PET-MAD, quasi-harmonic to first order (on a structure that the potential relaxed and DFT didn't) predicts that LaTcPO (P4/nmm) has a MLIP-predicted CLTE at T = 300 K, averaged over the three axes of 5.8 ppm/°C, an average coefficient of linear thermal expansion between 300 and 1000 K from a machine-learned interatomic potential of 6.2 ppm/°C, a mean Grüneisen constant at 300 K using a machine-learned force field of 0.79, an αa(300 K) from a machine-learned interatomic potential of 5.9 ppm/°C, a coefficient of thermal expansion in the b direction at 300 K calculated with a machine learning interatomic potential of 5.9 ppm/°C and a linear thermal expansion coefficient αc at 300 K calculated with a machine learning interatomic potential of 5.5 ppm/°C. r²SCAN predicts that bütschliite K2Ca(CO3)2 has a static dielectric constant of 6.5.